Calculations on an OSiY(11-20) slab (R-3m, no. 166) (slab thickness = 7.5 Å) with rev-vdW-DF2 yield an electron affinity of 3.73 eV.

With DFT (PBEsol), we obtain for a C2GeHf4P(11-20) slab (P-6m2, no. 187) (slab thickness = 8.3 Å) a surface energy of 2.45 J/m2.

With DFT (PBEsol), we obtain for the (110) surface of MnSn4Te5 (I4) (20.7 Å film) (remark: not the ground state) an ionization potential of 4.07 eV.

Calculations on GaN4ScY2 (C2/m, no. 12) with MACE-MPA-0+D3(BJ) (machine-learned potential) (remark: without LO-TO splitting) yield a highest zone-center phonon of 600 cm-1.

Calculations on Sr substituting for Lu (Sr_{Lu}) in Cu2LuO2ScSe2 (P4mm, no. 99) (substitution level 1/4) with EV93 yield a calculated widest gap near the Fermi level of 1.225 eV and a calculated gap between filled and empty levels of 0.000 eV.

Calculations on Cr4Ir5V (P4/mmm, no. 123) with DFT (PBEsol) yield an elastic constant C33 of 509.9 GPa, an elastic constant C44 of 218.5 GPa and a Poisson's ratio (Hill average) of 0.264.

Calculations on the (100) surface of Zr2Co2Al (P4/mbm) (13.7 Å film) with DFT-LDA yield a density of states within about 0.2 eV of the Fermi level of 0.851 states/eV per atom.

Calculations on Mg2Cu3Ga (P63/mmc) with DFT-LDA (remark: doubtful: it includes the strain energy of another functional's geometry) yield a formation energy of -0.24 eV/atom.

With MS0, we obtain for a neutral vanadium vacancy (Vac_{V}) (11-fold site) in HfP4V6 (P-6m2, no. 187) (33-atom simulation cell, with respect to the elemental phases) (remark: doubtful: it includes the strain energy of another functional's geometry) a formation energy of 2.54 eV.

Calculations on a β-sodium metagallate(010) slab (slab thickness = 10.8 Å) with PBEsol+D3 yield a calculated smallest direct gap of 2.426 eV.

Calculations on a neutral Sb vacancy (6-fold site) in BiSbSTe2 (P1) (30-atom cell, from the pure elements) with rev-vdW-DF2 yield a formation energy of 2.00 eV.

Calculations on Ba2MgAg3Sn4 (C222) with r²SCAN+SOC yield a density of states within about 0.4 eV of the Fermi level of 0.400 states/eV per atom.

Calculations on an americium diiodide(001) slab (P21/c, no. 14) (slab thickness = 11.4 Å) with HISS yield an electron affinity of 2.19 eV.

With DFT-LDA, we obtain for an Ag9Cu(110) slab (P4/m, no. 83) (slab thickness = 4.5 Å) (remark: doubtful: the k-mesh, or the interpolation on it, may be too coarse) a work function of 4.32 eV.

With r2SCAN meta-GGA, we obtain for AgGa2Pd6 (Fmmm, no. 69) a density of 10.94 g/cm³, a mean distance to the nearest neighbour of 2.611 Å, a lattice constant a of 4.222 Å, a lattice constant b of 10.10 Å, a lattice constant c of 12.62 Å and a mean distance from Ga to its 12 nearest neighbours of 2.749 Å.

Calculations on CoNi3 (R-3m, no. 166) with r2SCAN meta-GGA (remark: without LO-TO splitting) yield a highest zone-center phonon of 302 cm-1.

Calculations on an Ag2Pd3Pt(001) slab (P21/m, no. 11) (slab thickness = 8.4 Å) with HSE06 hybrid DFT (remark: doubtful: it includes the strain energy of another functional's geometry) yield a surface energy of 1.27 J/m2.

Calculations on a neutral Cu vacancy (V_{Cu}) in CuF6Sr2 (Cmce, no. 64) (36-atom supercell) with HSE06 hybrid DFT (remark: doubtful: the moment doesn't fit the electron count, so bands are partly filled on this k-mesh) yield a calculated widest gap near the Fermi level of 3.521 eV, a calculated gap between filled and empty levels of 0.000 eV, a net spin moment of the cell of 4 μB and a largest spin moment on one atom of 1.190 μB.

Calculations on BiOS2Sb (Cmc21, no. 36) with AM05 (remark: doubtful: it includes the strain energy of another functional's geometry) yield an energy of mixing from Bi2OS2 and Sb2OS2 in the Cmc21 structure of 9.053 meV/atom.

Calculations on AuZn (P213, no. 198) with HISS+SOC yield a calculated band gap of 0.00 eV. In the lab, AuZn (CsCl type, Pm-3m) shows a band gap of 0 eV (a metal, no gap).

Calculations on LaNa2S3SbTe (Pm, no. 6) with HSE06 hybrid DFT yield a calculated band gap of 1.91 eV.

With HSE06 hybrid DFT, we obtain for a SiTaZr(100) slab (P4/nmm, no. 129) (slab thickness = 9.5 Å) a work function of 4.04 eV.

With DFT-LDA, we obtain for a two-dimensional crystal of Cu2MoSe4 (P-42m, no. 111) (layer number N = 1) (remark: doubtful: it includes the strain energy of another functional's geometry) a formation energy of -0.22 eV/atom.

With r2SCAN meta-GGA, we obtain for S substituting for O (S_{O}) (site 3 of 4) in hexagonal GaO3Y (P63cm, no. 185) (substitution level 1/18) a substitution energy of 3.54 eV.